formula	symmetry	case	method	remark	result
gas-phase reaction [Ge(OiPr)2]2 → 2 Ge(OiPr)2	-	-	a collision-limit estimate on ωB97M(2)//PBE0-D3(BJ)	not checked against measurements	log10 of an upper bound on the high-pressure rate constant in s⁻¹ (200 °C) 10.1; log10 of an upper bound on the high-pressure rate constant in s⁻¹ (300 °C) 12.0
NH2/NH-terminated amorphous Si3N4 (4.3 NH2/nm², 4.3 NH/nm²)	-	reaction C5H9O2* + H2O → tBuCOOH + OH* at a full inhibitor layer of pivalic acid (bound by tBuCOOH + NH2* → C5H9O2* + NH3; 3.4 per nm²), lateral cell area: 1.16 nm²	optB88-vdW//r2SCAN+rVV10	r2SCAN+rVV10 missed its lab check on layers' densities and losses; its edge-sharing tetrahedra may be unusually reactive; one patch of a glass that a learned potential made; the slab has a lower form	reaction energy (from the separated reactants to the adsorbed products) -0.90 eV; reaction energy (from the separated reactants to the separated products) 0.23 eV; desorption energy of the gaseous product 1.13 eV
GaN (gallium nitride)	-	Ni at an interstitial site (Ni(i)), total magnetic moment 1 μB for q = +1 and 0 μB for q = 0	r²SCAN	this method missed its lab check	transition level above valence band (+1/0) 1.47 eV; transition level below conduction band (+1/0) 0.89 eV
α-quartz SiO2	P3221	Se on O's site, charge +1, spin 1/2, about C1 symmetry, nucleus: O with 2 Si at 1.59 to 1.64 Å, 3.0 Å from the atom with the most spin	HSE	-	isotropic ¹⁷O hyperfine coupling a -1.58 MHz; axial ¹⁷O hyperfine coupling b (A∥ = a + 2b) -3.81 MHz; quadrupole coupling eQVzz/h of ¹⁷O -5.33 MHz; field-gradient asymmetry η 0.23; net spin on the atom (in its Voronoi cell) 0.022 electrons; net p spin on the atom (in its PAW sphere) 0.017 electrons